an O vacancy with added S near the interface of amorphous HfO2 on amorphous In3GaZn2O8, 0.1 Å into the amorphous HfO2 from interface 1 | hybrid DFT (HSE06) (remark: one site in one model; a metastable level; the glass itself may hold the carrier; the defect moves or rebonds away from this site; includes a wider rearrangement of the stack; its depth differs with its charge; this method missed its lab check) | Et − Ev (+5/+4), a-In3GaZn2O8: 0.43 eV